Simulation summary

When monoclinic YNaCs2Br6 in P21/c is calculated with r²SCAN+U ΔSCF, scaled to measurement, the estimated lowest 4f→5d absorption energy of Ce³⁺ is 3.47 eV.

We ran r²SCAN+U ΔSCF, scaled to measurement on RbBa2Sr2Ca2H5S4 in C2/m and found that its estimated lowest 4f→5d absorption energy of Ce³⁺ is 2.34 eV.